According to r2SCAN, Mg replacing Si in hexagonal TaSi$_{2}$ (No. 180) has a q$_{Bader}$(Mg) of 1.56 e, a Mg site moment, m(Mg) of 0.0 μB, a relaxation volume of 6.2 Å3, a shortest magnesium-silicon distance of 2.59 Å and a shortest magnesium-tantalum distance of 2.70 Å.
At the LAK on r²SCAN geometries level, a Zn atom (bonded to 4 O at 1.94 to 2.02 Å) (the 3rd highest in coupling of 3 such) in amorphous Ga-Zn oxide (Ga:Zn = 1:2) (defect-free, quenched sample 2) (remark: such values missed their lab check; a learned potential made the glass) shows a ⁶⁷Zn C_Q of -18.8 MHz.
According to one-shot HSE06 on r²SCAN+rVV10 orbitals and geometries, a free-standing (111) slab of polar orthorhombic (Pca21) HfO$_{2}$ with 2 cation layers (polar axis c, with 4 H2O taken up on each face per 45 Å² cell) (remark: not checked against measurements) has an E(parent bulk) − E(monoclinic P21/c bulk) of 71.9 meV per cation.
At the r²SCAN ΔSCF level, an O atom (neighbours Ga at 1.77 Å (which has 4 O), Ga at 1.79 Å (4 O)) in amorphous Ga-Zn oxide (Ga:Zn = 5:1) (defect-free, quenched sample 2) (remark: not checked against measurements; a learned potential made the glass) shows a core-electron binding energy shift ΔCEBE of O 1s from the O mean in the defect-free film of -0.89 eV.
At the HSE06 level, interstitial Fe in cubic AlSb (remark: a lower state may be missing; spin-orbit coupling matters here, and is left out; less sure for a partly filled d or f shell; this method missed its lab check) shows a trap level E$_{t}$ − E$_{v}$ (+/0) of 1.33 eV and a trap depth E$_{c}$ − E$_{t}$ (+/0) of 0.42 eV.
According to HSE06 on r²SCAN geometries, an O atom (bonded to 3 Ga; 2.79 Å from the defect) at an O vacancy holding one H (charge -1; as H on metal; the missing O was bonded to 1 In, 1 Ga and 2 Zn; nearest metals Ga at 1.9 Å, Zn at 2.4 Å, Zn at 2.5 Å, In at 2.9 Å and Ga at 3.4 Å) in amorphous InGaZnO$_{4}$ generated with a cooling rate of 270 K/ps (remark: such values missed their lab check; a learned potential made the glass; it may ionize in a larger cell; metals trap two of the electrons, and in HSE06 such forms are almost never as stable as charge +1) has a C_Q (e²qQ/h) of ¹⁷O of 5.39 MHz.
At the transition-state theory on ωB97M-V//r²SCAN+rVV10 level, PCl3 adsorbed on amorphous Si$_{2}$N$_{2}$O functionalized with NH$_{2}$ at 1.7/nm², OH at 3.4/nm² and NH at 3.4/nm² (1.18 nm² cell) (remark: not checked against measurements; one patch of a glass that a learned potential made; the slab has a lower form) shows an Arrhenius activation energy for molecular desorption (250 °C) of 0.46 eV, a 150 °C rate constant for desorption as the intact molecule, as log10(k/s⁻¹) of 10.6, a 250 °C rate constant for desorption as the intact molecule, as log10(k/s⁻¹) of 11.7, a 350 °C rate constant for desorption as the intact molecule, as log10(k/s⁻¹) of 12.4 and a 450 °C rate constant for desorption as the intact molecule, as log10(k/s⁻¹) of 12.8.
According to PBEsol on r²SCAN+rVV10 geometries, the anatase phase of TiO$_{2}$ ((100) film at +2% biaxial strain, space group Imma, the ideal anatase cell's axes) (remark: this method missed its lab check) has an a-axis high-frequency permittivity ε$_{∞}$ of 7.06, a high-frequency dielectric constant along b of 6.62 and a c-axis electronic dielectric constant of 6.27.
According to DLPNO-CCSD(T)/CBS//B3LYP-D4 plus ωB97M-V/SMD solvation, the aqueous-phase scission of the Si-O linkage by HF$_{2}$⁻ in the Si(CH$_{3}$)$_{3}$-OH cluster representing an organosilicate low-κ dielectric (3 further explicit waters, etchant at 1 mol/L, direct path with no adduct) (remark: this method missed its lab check; the change with temperature is unreliable) has a log10 of the per-bond transition state theory rate in s⁻¹ at 80 °C in 1 M etchant of -0.7.
According to RPBE//rev-vdW-DF2, SiH4 adsorbed on Si-terminated CoSi2(111) precovered with 16.1 Si per nm² (1.12 nm² cell) (remark: the same calculation in rev-vdW-DF2 missed its lab check on clean surfaces) has an adsorption energy, with more negative values meaning stronger binding of 0.11 eV and a ΔE$_{ads}$ relative to the clean surface (positive = weaker adsorption) of 0.01 eV.
According to PBEsol, a single Cu adatom on Cu(111) under 3% of biaxial tension (remark: not checked against measurements) has an adatom migration barrier for hopping in the most favourable direction of 0.066 eV.
At the HSE06 on r²SCAN+rVV10 geometries level, 4H hexagonal NdScO3 (stress-free) (remark: not checked against measurements; the 4H hexagonal cell's phonons weren't tested) shows an E − E$_{perovskite}$ of 559.9 meV per formula unit.
At the rev-vdW-DF2 level, the sublimation Ga2(OtBu)6(s) → Ga2(OtBu)6(g) (molecular crystal, space group P-1, 1 formula unit per primitive cell, hypothetical packing copied from the In analogue, an ordered model of a disordered crystal) (remark: this method missed its lab check on differences between like compounds; probably too high, as the crystal has no thermal expansion or disorder) shows an entropy change on sublimation at 298 K and 1 bar of 256 J/(mol K).
At the PBEsol on r²SCAN+rVV10 geometries level, (Ga, F) co-substituted perovskite CaTiO$_{3}$ (1 Ga on Ti sites and 1 F on O sites per 8 formula units) (lowest arrangement found, stress-free, space group P1, pseudocubic axes a ≤ b ≤ c) (remark: not checked against measurements) shows an a-axis Born effective charge averaged over the F atoms of -1.38 e, a mean F BEC along b of -1.40 e and an average Born effective charge of F along the c axis of -2.25 e.
According to PBE0-D3(BJ)//ωB97X-D3(BJ), the gas-phase dissociation MoFCl4 → MoCl4 + F (remark: not checked against measurements) has a bond dissociation energy (BDE) at 0 K of 3.23 eV.
At the r2SCAN level, zinc-blende-type Zn$_{0.67}$Mg$_{0.33}$O alloyed with Y, with cation-site fractions of 8.33% Y and 4.17% compensating vacancies (stress-free, one quasi-random Zn26Mg16Y4O48 cell) (remark: not checked against measurements) shows an energy above the wurtzite phase of 29.0 meV per formula unit.